Calculated properties

BaCa3Zn2N2Sb2 in Pm by optB88-vdW (remark: doubtful: it includes the strain energy of another functional's geometry) => ΔH_mix relative to Ca2ZnNSb (P21/m) and Ba2ZnNSb (P21/m) 11.34 meV atom⁻¹
tetragonal TaPd in P4/nmm, No. 129, Mg-on-Pd substitution (Mg_{Pd}), 1 of 16 replaced by SCAN+rVV10 => density of states within about 0.4 eV of the Fermi energy 0.639 states/eV per atom
orthorhombic ordered La2Ni2GeAs0.5P0.5 in Imm2, No. 44 by BEEF-vdW (remark: doubtful: it includes the strain energy of another functional's geometry) => ΔE_f -0.9 eV/atom
tetragonal ZrNi8 in I4/mmm, No. 139 by r2SCAN => density of states within about 0.4 eV of the Fermi energy 0.963 states/eV per atom, degree of spin polarisation around E_F -62.88 %, maximum atom-resolved spin moment 0.507 μB
NbMoPt14 in P4/mmm by vdW-DF3-opt1 => density of states within about 0.4 eV of the Fermi energy 0.928 states/eV per atom
rhombohedral Sc4AuZnGa2 in R-3m, No. 166 by r2SCAN => density of states within about 0.4 eV of the Fermi energy 0.622 states/eV per atom
monoclinic Nb2O3 in C2/c, No. 15 by r2SCAN => ΔE_f -2.5 eV/atom
rhombohedral ZrTi3CrC5 in R3m, No. 160, neutral vacancy on the C sublattice (V_{C}) (site 1 of 5), 40-site supercell, all Δμ = 0 relative to the elemental phases by PBEsol (remark: doubtful: the cells may differ in a second way, such as a distortion that only some of them made, so their differences needn't come from the stated change) => formation energy E_f 0.8 eV